Formula & Symmetry & Method & Remark & Formation enthalpy [eV atom⁻¹] \\
\hline
Nb2Sn3Te10 & C2/m & optB88-vdW & doubtful: it includes the strain energy of another functional's geometry & -0.18 \\